Q: What does r²SCAN give for near-interface V_O, monoclinic HfO2(001) on amorphous SiO2 (5.9 Å into the monoclinic HfO2 from interface 1, at a site bonded to 3 Hf) (remark: one site in one model; one charge is only metastable; the same calculation in HSE06 missed its lab check)?
A: The trap level Et(-1/-2) above EV of monoclinic HfO2 is 4.73 eV.